Simulation summary

crystal; symmetry; system; theory; remark; E_f [eV]
EuRbO2; R-3m; neutral vacant rubidium site (Va_{Rb}), 28-atom cell, from the pure elements; DFT-HSE06; doubtful: it includes the strain energy of another functional's geometry; 3.13
ZnCu2O4; R3m; neutral vacant oxygen site (Va_{O}) (site 2 of 4), 28-atom cell, from the pure elements; DFT-PBEsol; -; 0.39
Al6N5P; P31m; neutral vacant nitrogen site (Va_{N}) (site 2 of 2), 36-atom cell, from the pure elements; MACE-MPA-0 (machine-learned potential); -; 4.46
USbTe; P4/nmm; neutral vacant tellurium site (Va_{Te}), 24-atom cell, from the pure elements; DFT-HSE06; doubtful: it includes the strain energy of another functional's geometry; 2.92
Mg2Ni3B; R-3m; neutral Ni-on-Mg antisite, 24-atom cell, from the pure elements; AM05; doubtful: it includes the strain energy of another functional's geometry; 0.68
CaMg4Rh; Pmma; neutral Mg-on-Ca antisite, 24-atom cell, from the pure elements; optB86b-vdW; doubtful: it includes the strain energy of another functional's geometry; 0.76
HgCd2MgS4; P3m1; neutral vacant magnesium site (Va_{Mg}), 32-atom cell, from the pure elements; TM; doubtful: it includes the strain energy of another functional's geometry; 5.65
V2O5; Cc; neutral vacant oxygen site (Va_{O}) (site 4 of 5), 28-atom cell, V-rich; DFT-PBEsol; -; 0.13
Sn2Ge6Se7Te; Pm; neutral vacant germanium site (Va_{Ge}) (site 6 of 6), 32-atom cell, from the pure elements; rVV10; -; 1.49
NbMoO4; I-4m2; neutral O vacancy (next to 2 Mo and 1 Nb), 30-atom cell, from the pure elements; r2SCAN+rVV10; -; 5.48
Si3C2Ge; P-4m2; neutral C interstitial, 48-atom cell, from the pure elements; PET-MAD-S 1.6 (machine-learned potential); -; 2.90
Cs4SSe; R-3m; neutral selenium-on-sulfur antisite defect (Se_{S}), 24-atom cell, from the pure elements; SCAN; doubtful: it includes the strain energy of another functional's geometry; -0.08
In2NAs; P1; neutral vacant arsenic site (Va_{As}) (site 1 of 3), 24-atom cell, from the pure elements; r2SCAN+D3(BJ); -; 1.73
Ga2PdPt3Y2; P3m1; neutral vacant platinum site (Va_{Pt}) (next to 3 Ga, 4 Pt and 4 Y), 32-atom cell, from the pure elements; DFT-PBEsol; -; 1.71
Al3GaSb4; I-42m; neutral vacant aluminum site (Va_{Al}) (site 2 of 2), 32-atom cell, from the pure elements; DFT-HSE06; doubtful: it includes the strain energy of another functional's geometry; 3.28
Ru6NbTa2Ti3; P4mm; neutral niobium-on-titanium antisite defect (Nb_{Ti}) (site 1 of 3), 24-atom cell, from the pure elements; SevenNet-0 (machine-learned potential); -; 1.34